According to DD-PBE0, As substituting for Al in ScAlO3 perovskite (space group Pnma) (1 in 8) has a calculated largest eigenvalue gap in the neighborhood of the Fermi level of 4.719 eV and a calculated E_gap (HOMO-LUMO) of 4.719 eV.
According to HISS+SOC, silver indium diselenide (space group R-3m) has a calculated largest eigenvalue gap in the neighborhood of the Fermi level of 0.656 eV and a calculated E_gap (HOMO-LUMO) of 0.656 eV. When AgInSe2 (chalcopyrite, I-42d) is measured, the band gap is 1.24 eV (direct).
At the hybrid DFT (HSE06) level, indium-site lead (next to 1 P and 3 Sb) in GaInPSb (space group Cm) (1 of 9 replaced) shows a calculated largest eigenvalue gap in the neighborhood of the Fermi level of 0.301 eV and a calculated E_gap (HOMO-LUMO) of 0.000 eV.
At the DFT (r2SCAN) level, oxygen-site nitrogen (site 8 of 9) in Ti2ZrPb3O9 (space group Pm) (5.56% N substitution) shows a calculated largest eigenvalue gap in the neighborhood of the Fermi level of 1.458 eV and a calculated E_gap (HOMO-LUMO) of 0.462 eV.
According to hybrid DFT (HSE06), a neutral S vacancy (next to 4 Cd) in MgCd3S3Se (space group Cm) (48-atom cell) has a calculated largest eigenvalue gap in the neighborhood of the Fermi level of 2.629 eV and a calculated E_gap (HOMO-LUMO) of 2.629 eV.
At the MN12-SX level, Y2PbTe4 (space group P-1) shows a calculated largest eigenvalue gap in the neighborhood of the Fermi level of 1.467 eV and a calculated E_gap (HOMO-LUMO) of 1.467 eV.
According to GW (G₀W₀@HSE06), H3GaNF3 (space group C2) has a calculated largest eigenvalue gap in the neighborhood of the Fermi level of 10.14 eV and a calculated E_gap (HOMO-LUMO) of 10.14 eV.
At the hybrid DFT (HSE06) level, neutral hydrogen in an interstitial position in Al3Ga2InSb6 (space group Cm) (36-atom simulation cell) shows a calculated largest eigenvalue gap in the neighborhood of the Fermi level of 0.841 eV and a calculated E_gap (HOMO-LUMO) of 0.000 eV.
According to GW (G₀W₀@r2SCAN), bismuth-site ruthenium in Bi2SrO6 (space group P-31m) (12.5% Ru substitution) has a calculated largest eigenvalue gap in the neighborhood of the Fermi level of 2.165 eV and a calculated E_gap (HOMO-LUMO) of 2.165 eV. In experiments on undoped Bi2SrO6 (P-31m), the optical gap is 2.0 eV (diffuse reflectance).
At the GFN1-xTB (tight binding) level, a neutral Mo vacancy (next to 1 S and 5 Se) in a sheet of Mo3S2Se4 (27-atom cell) shows a calculated largest eigenvalue gap in the neighborhood of the Fermi level of 0.235 eV and a calculated E_gap (HOMO-LUMO) of 0.235 eV.
According to mTASK, Zr3Ba4O10 (space group I4/mmm) has a calculated largest eigenvalue gap in the neighborhood of the Fermi level of 4.645 eV and a calculated E_gap (HOMO-LUMO) of 4.645 eV.
According to DFT-PBEsol, silicon-site bismuth in MnCu2SiSe4 (space group Pmn21) (1 of 4 replaced) has a calculated largest eigenvalue gap in the neighborhood of the Fermi level of 0.229 eV and a calculated E_gap (HOMO-LUMO) of 0.000 eV.
At the HSEsol level, Ga6NP5 (space group P3m1) shows a calculated largest eigenvalue gap in the neighborhood of the Fermi level of 0.369 eV and a calculated E_gap (HOMO-LUMO) of 0.369 eV.
At the DD-RSH-CAM level, chalcopyrite AIS shows a calculated largest eigenvalue gap in the neighborhood of the Fermi level of 1.851 eV and a calculated E_gap (HOMO-LUMO) of 1.851 eV. Experimentally, it has a band gap of 1.88 eV (chalcopyrite, 300 K, direct).
At the PBE0@PBE level, chlorine-site sulfur in table salt (space group Immm) (+0.75% (110) epitaxial strain, dopant fraction 1/16) shows a calculated largest eigenvalue gap in the neighborhood of the Fermi level of 3.379 eV, a calculated E_gap (HOMO-LUMO) of 2.591 eV, a total spin moment ms of the cell of 1 μ_B and a maximum local spin moment of 0.428 μ_B. Experimentally, undoped NaCl (rock-salt, Fm-3m) has a band gap of 8.5 eV (approximate).
According to hybrid DFT (HSE06), nitrogen-site carbon (site 1 of 6) in Al3In5N8 (space group Pm) (1 of 16 replaced) has a calculated largest eigenvalue gap in the neighborhood of the Fermi level of 1.425 eV and a calculated E_gap (HOMO-LUMO) of 0.000 eV.
According to hybrid DFT (HSE06), selenium-site bismuth (next to 3 Sn) in a sheet of Sn3TeSe8 (1 of 24 replaced) has a calculated largest eigenvalue gap in the neighborhood of the Fermi level of 0.771 eV and a calculated E_gap (HOMO-LUMO) of 0.000 eV.
At the hybrid DFT (HSE06) level, bromine-site sulfur (site 1 of 4) in molybdenum(III) bromide (space group Pmmn) (1 of 24 replaced) shows a calculated largest eigenvalue gap in the neighborhood of the Fermi level of 1.809 eV, a calculated E_gap (HOMO-LUMO) of 1.809 eV, a total spin moment ms of the cell of 1 μ_B and a maximum local spin moment of 2.284 μ_B.
At the r2SCANh level, IrRb4O4 (space group C2/m) shows a calculated largest eigenvalue gap in the neighborhood of the Fermi level of 1.960 eV, a calculated E_gap (HOMO-LUMO) of 1.960 eV and a maximum local spin moment of 1.410 μ_B.
At the r2SCANh level, niobium-site bismuth in ferroelectric LN (1 of 8 replaced) shows a calculated largest eigenvalue gap in the neighborhood of the Fermi level of 3.247 eV and a calculated E_gap (HOMO-LUMO) of 3.247 eV. In experiments on undoped LiNbO3 (R3c), the band gap is 4.0 eV (approximate value).
At the hybrid DFT (HSE06) level, Rb2SeCl6 (space group Fm-3m) shows a calculated largest eigenvalue gap in the neighborhood of the Fermi level of 3.224 eV and a calculated E_gap (HOMO-LUMO) of 3.224 eV.
At the HSE12 level, indium-site iridium (site 2 of 2) in gamma-indium(II) selenide (1 of 14 replaced) shows a calculated largest eigenvalue gap in the neighborhood of the Fermi level of 1.260 eV, a calculated E_gap (HOMO-LUMO) of 1.260 eV, a total spin moment ms of the cell of 2 μ_B and a maximum local spin moment of 1.055 μ_B. In experiments on undoped InSe (γ, R3m), the band gap is 1.26 eV (single crystal, 300 K, direct).
According to hybrid DFT (HSE06), magnesium-site arsenic in wurtzite magnesium telluride (space group P63mc) (1 of 18 replaced) has a calculated largest eigenvalue gap in the neighborhood of the Fermi level of 1.257 eV, a calculated E_gap (HOMO-LUMO) of 1.257 eV, a total spin moment ms of the cell of 1 μ_B and a maximum local spin moment of 0.488 μ_B. When undoped MgTe (β, wurtzite, P63mc) is measured, the band gap is 3.49 eV (direct).
At the hybrid DFT (HSE06) level, tin-site erbium in stannite CCdTS (1 of 4 replaced) shows a calculated largest eigenvalue gap in the neighborhood of the Fermi level of 1.200 eV and a calculated E_gap (HOMO-LUMO) of 0.000 eV. As measured, undoped Cu2CdSnS4 (tetragonal, I-42m) has a band gap of 1.4 eV.
At the hybrid DFT (HSE06) level, RuSrTeO6 (space group P312) shows a calculated largest eigenvalue gap in the neighborhood of the Fermi level of 1.903 eV, a calculated E_gap (HOMO-LUMO) of 1.903 eV and a maximum local spin moment of 1.338 μ_B.
According to DFT-PBEsol, tungsten-site tin in strontium tungsten oxide (space group C2/c) (1 of 4 replaced) (remark: doubtful: it relaxed to a cell whose proportions differ from the given one's by over 8%) has a calculated largest eigenvalue gap in the neighborhood of the Fermi level of 3.745 eV and a calculated E_gap (HOMO-LUMO) of 0.000 eV.
According to hybrid DFT (HSE06), manganese-site silver (site 2 of 3) in WMn3O6 (space group R3) (1 of 12 replaced) (remark: doubtful) has a calculated largest eigenvalue gap in the neighborhood of the Fermi level of 2.167 eV.
At the hybrid DFT (HSE06) level, gold-site cadmium in HgAuKS2 (space group P-1) (1 of 6 replaced) shows a calculated largest eigenvalue gap in the neighborhood of the Fermi level of 1.513 eV and a calculated E_gap (HOMO-LUMO) of 0.000 eV.
According to PBEsol+D3, GeSiO4 (space group P-421m) has a calculated largest eigenvalue gap in the neighborhood of the Fermi level of 3.084 eV and a calculated E_gap (HOMO-LUMO) of 3.084 eV.
According to hybrid DFT (HSE06), Al3Ga5P5As3 (space group Pm) has a calculated largest eigenvalue gap in the neighborhood of the Fermi level of 1.148 eV and a calculated E_gap (HOMO-LUMO) of 1.148 eV.
According to hybrid DFT (HSE06), Ga substituting for Cd (site 1 of 2) in CdSbO3 (space group R3) (1 in 8) has a calculated largest eigenvalue gap in the neighborhood of the Fermi level of 1.963 eV and a calculated E_gap (HOMO-LUMO) of 0.000 eV.
According to OFR2, Y2MgS4 (space group Cmc21) has a calculated largest eigenvalue gap in the neighborhood of the Fermi level of 1.401 eV and a calculated E_gap (HOMO-LUMO) of 1.401 eV. As measured, Y2MgS4 (monoclinic) has a band gap of 2.38 eV.